First-principles data

Be7MgS5Se3 [P3m1, #156]; r2SCAN meta-GGA; volume: 16.4 Å³/atom
Pt2SnHfS8 [C2/c, #15]; r2SCAN meta-GGA; volume: 21.7 Å³/atom